* zircon-type ZrSiO4, (La_Zr + Y_Zr) complex, lowest-energy structure taken separately for each charge: DFT-HSE06 (remark: the supercell may bias an open shell's anisotropy; it may have changed its form; not checked against measurements) (+1/0) charge transition level above the VBM at +2% biaxial strain in the (001) plane 0.258 eV
* β-Si3N4, (Ge_Si + V_N) complex, lowest-energy structure taken separately for each charge: DFT-HSE06 (remark: the supercell may bias an open shell's anisotropy; its two charges lie on unlike sites or axes; a charge isn't stable at this strain; not checked against measurements) (+1/0) charge transition level above the VBM at +2% biaxial strain in the (001) plane 3.037 eV